Q: What does RPBE give for Al substituting for Sc at the Σ3 (112)[1-10] symmetric tilt grain boundary in L12 Al3Sc (0.61 solute atoms per nm²) (remark: not checked against measurements)?
A: The E_seg at the most stable site vs. the same site type in bulk Al3Sc (negative if bound) is -1.47 eV.